First-principles data

HSE06-D3(BJ)//r2SCAN+rVV10 with a ωB97M-V cluster correction gives the etch step (*N)2(*NH)Zr(NH2) + HF(g) + H2O(g) → (*N)2(*NH)ZrF + H2O(g) + NH3(g) (HF replacing NH2, with H2O as the proton's relay; Zr in place of the reacting Si atom; the site also has a dative bond to *NH) on β-Si3N4(0001) (NH2: 6.0 nm⁻², NH: 6.0 nm⁻²) (1.50 nm² cell) (remark: r2SCAN+rVV10 missed its lab check on barriers; a barrierless path may exist; a higher saddle may lie on the way; the saddle covers only a later part of the step; the saddle covers only part of the step; the saddle may be that of another motion) an activation energy of the reverse reaction starting from the adsorbed products of 0.17 eV.
DFT-r2SCAN gives an O atom (of a hydroxyl; neighbours In at 2.10 Å (which has 6 O), In at 2.27 Å (6 O), In at 2.48 Å (7 O); H at 0.973 Å; 0.97 Å from the defect) at interstitial H (charge +1; as a hydroxyl; nearest metals In at 2.4 Å, In at 2.4 Å, In at 2.5 Å, In at 2.7 Å and In at 3.5 Å) in amorphous In2O3 (remark: such values missed their lab check; a learned potential made the glass; the structure isn't a minimum in HSE06) a ¹⁷O C_Q of -5.73 MHz and an EFG asymmetry parameter η of 0.64.
rev-vdW-DF2 predicts that Cl_ad on free-standing puckered single-layer GeSe (remark: a carrier spreads over the cell; its spin or shape changed in this method; not checked against measurements) has a binding energy of the free neutral atom to the sheet (positive if bound) of 2.53 eV.
ωB97M-V//r2SCAN+rVV10 gives the reaction Mg(Me2amd)* + F* + H(Me2amd)(g) → Mg(Me2amd)2* + HF(g) (Me2amd = N,N'-dimethylacetamidinate) at a top Mg atom (originally bonded to 5 F) on MgF2 (110) (1.58 nm² cell) (remark: not checked against measurements; a state may be metastable; crowded by its periodic images) a reaction energy ΔE for taking up the ligand of 1.72 eV.